Computed values

Calculations on a free-standing 2D crystal of Sb2Se3 (Pnma) (2 layers) with PBE+D3(BJ) (remark: doubtful) yield a mean electron effective mass of 0.19 electron masses.